DFT results

According to r2SCAN meta-GGA, SrBi6O4(PO4)4 (P-1) has an occupation n_2p per O atom of 5.0 and an occupied O 2p band center relative to the valence band maximum of -2.62 eV.
At the r2SCAN meta-GGA level, Sc5RhPd2 intermetallic (Pbam, no. 55) shows a N(EF) of 0.65 per eV per atom.
According to r2SCAN+rVV10, C4H10N4O2 (C2/c, no. 15) has a mean Bader atomic volume of carbon of 8.4 Å^3, a mean Bader atomic volume of hydrogen of 5.8 Å^3, a mean Bader atomic volume of oxygen of 16.0 Å^3 and a mean Bader atomic volume of nitrogen of 10.4 Å^3.
According to r2SCAN+rVV10, C8H5NiS3Se2 (P21, no. 4) has a total magnetic moment per atom of 0.00 μB per atom.